First-principles data

Crystal, Space group, Case, Method, Remark, Result
4H-SiC, P6_3mc, "Co_i, 4H polytype, charge state +1, spin S = 2/2, scattering by free carriers excluded, 1·10²⁰ defects per cm³", HSE06 (partly with r2SCAN force constants) + T-matrix and Boltzmann transport, the same calculation in r2SCAN missed its lab check on dopants that give free carriers; the defect's scattering is probably a little low; leaves out scattering by the defect's spin or reorientation, lattice thermal conductivity at 300 K (perpendicular to c) 216 W/(m K); lattice thermal conductivity at 300 K (along c) 188 W/(m K)
bixbyite In2O3, -, "Fe_In, S6-symmetric In site, charge +1, 4 unpaired electrons, free-carrier scattering excluded, 1×10²⁰ defects cm⁻³", r2SCAN + T-matrix and Boltzmann transport, this method missed its lab check on dopants that give free carriers; leaves out scattering by the defect's spin or reorientation; the change in the bonds probably reaches beyond the atoms calculated, lattice thermal conductivity at 300 K (with only the defect's mass change) 13.1 W/(m K)
zinc-blende ZnSe, -, "As_Zn, charge state +1, free-carrier scattering neglected, defect concentration 1 × 10²⁰ cm⁻³", HSE06 (partly with r2SCAN force constants) + T-matrix and Boltzmann transport, "the same calculation in r2SCAN missed its lab check on dopants that give free carriers; the defect's scattering is probably a little low; from a small supercell, whose images affect the defect strongly", lattice thermal conductivity at 300 K (free paths limited by boundaries to 20 nm) 3.20 W/(m K); lattice thermal conductivity at 300 K (free paths limited by boundaries to 100 nm) 5.36 W/(m K); lattice thermal conductivity at 300 K (free paths limited by boundaries to 1000 nm) 7.73 W/(m K)